Task: estimate the GGA-PBEsol result for Sn₂Pt₃Sb₄ in Pm.
Answer: shear modulus 44 GPa and Young's modulus 116 GPa

Q: What does r2SCAN+rVV10 give for In₃PdMg₆ in P2₁/m?
A: The bulk modulus is 51 GPa.

Q: What does the study of a defect in HSE06 (with r2SCAN's lattice and size correction) give for Os at the Zn position (Os_Zn) in ZnMgSeS in P3m1?
A: The defect's donor level by HSE06, below the conduction-band bottom is 1.55 eV, the defect's acceptor level by HSE06, above the valence-band top is 2.40 eV and the defect's deepest level by HSE06, from the nearer band edge is 1.52 eV.

Q: What does r2SCAN+rVV10 give for PbSe3 in P21/m?
A: The bulk modulus is 20 GPa.

Q: What does r2SCAN+rVV10 give for Al₇MgBa₂ in C222?
A: The bulk modulus is 53 GPa.

Task: estimate the r2SCAN+rVV10 result for the (101) surface of ZrTi4Be5 in P4/mmm.
Answer: work function 4.06 eV

Task: estimate the r2SCAN+rVV10 result for BeCd₃S₄ in P-43m.
Answer: volume 21.9 Å³/atom

Q: What does r²SCAN give for the (1 1 1) face of In₂Sr₆N in Fm-3m?
A: The work function is 3.11 eV.

Task: estimate the r2SCAN+rVV10 result for thortveitite-type Ca₂As₂O₇ in C2/m.
Answer: density 3.63 g/cm³, energy above competing phases 21 meV/atom and cohesive energy 5.08 eV/atom

Task: estimate the r2SCAN+U result for a neutral O-site vacancy (V_O) in maricite NiNaPO₄ in Pnma (oxygen-rich environment).
Answer: defect formation energy 4.83 eV

Q: What does r²SCAN give for In₄Pt₃Sr₂ in P-62m?
A: The net moment is 0.00 μB/atom.

Q: What does r²SCAN give for Zr₅Mg₂O₁₂ in P-1?
A: The net moment is 0.00 μB/atom.

Task: estimate the r²SCAN result for the (0001) face of Zr₆Hf₂N in P-3m1.
Answer: work function 4.34 eV

Task: estimate the r2SCAN+rVV10 result for Bi₁₂Rh₄La in Im-3.
Answer: net moment 0.00 μB/atom

Task: estimate the r²SCAN result for AlAg₆Mg₂ in P4₂/mnm.
Answer: shear modulus 31 GPa and Young's modulus 83 GPa

Q: What does r²SCAN give for the (10-14) surface of HfTiC2 in R-3m?
A: The work function is 4.35 eV.

Task: estimate the r2SCAN+rVV10 result for the (1 1 0) face of Cd₆SiTe₈ in F-43m.
Answer: ionization energy 5.21 eV

Q: What does r²SCAN give for a neutral Fe-site vacancy (V_Fe) in D03 GaFe₃?
A: The change of the net moment by a vacancy is -2.4 μB.

Q: What does r²SCAN give for Bi₈NiAl₇B₁₆O₄₈ in C2 (remark: the magnetic order is undecided)?
A: The largest atomic moment is 1.93 μB, the magnetisation is 0.03 T and the lead of parallel spins over the best other order is 0.0 meV per magnetic atom.

Q: What does HSE06+D3 give for monoclinic Cu₂GeS₃?
A: The energy of formation is -0.42 eV/atom.
Experimentally, Cu2GeS3 (Cc) has a formation enthalpy of -226 kJ/mol (298 K, EMF).

Q: What does r2SCAN+rVV10 give for the (0 0 1) face of La₄Se₇S in P1?
A: The semilocal electron affinity is 4.79 eV and the semilocal ionisation energy is 5.13 eV.

Q: What does HSE06+D3 give for SbSO₄F₃ in P2₁2₁2₁?
A: The net moment is 0.00 μB/atom.

Task: estimate the r²SCAN result for Ga₆Fe₆Ho in Immm (remark: 4f moments left out).
Answer: largest atomic moment 2.45 μB, magnetisation 0.83 T, size of the spin polarisation at Fermi level 49 % and lead of parallel spins over the best other order 7 meV per magnetic atom

Q: What does r2SCAN+rVV10 give for GaLaTe₂ in Cmcm?
A: The calculated band gap is 0.00 eV.